Q: What does DD-PBE0 on HSE06 geometries give for an iridium substitutional on silicon (Ir$_{\mathrm{Si}}$) in α-quartz SiO$_2$ (P3$_2$21) (charge -2, spin 1/2, about C1 symmetry, nucleus: Ir with 4 O at 1.98 to 2.05 Å, part of the defect and with the most spin) (remark: transition-metal guests' couplings missed their lab check; much of the isotropic part may be the PAW potential's error; the PAW potential made test molecules' isotropic parts too large; the orbital term is left out, and may be large; the isotropic part lacks core polarization)?
A: The ¹⁹³Ir isotropic hyperfine coupling constant A$_{iso}$ is -82.1 MHz.

Q: What does HSE06 hybrid DFT give for an iridium interstitial defect (Ir$_{\mathrm{i}}$) in 4H-SiC (4H polytype, charge 0, spin 1/2, about C1 symmetry, nucleus: Ir with 3 C at 1.93 to 2.15 Å and 5 Si at 2.14 to 2.60 Å, part of the defect, 1.93 Å from the atom with the most spin) (remark: transition-metal guests' couplings missed their lab check; much of the isotropic part may be the PAW potential's error; the PAW potential made test molecules' isotropic parts too large; the orbital term is left out, and may be large; the isotropic part lacks core polarization; in a test radical the isotropic part was over 25% off the all-electron value)?
A: The ¹⁹³Ir isotropic hyperfine coupling constant A$_{iso}$ is -41.5 MHz.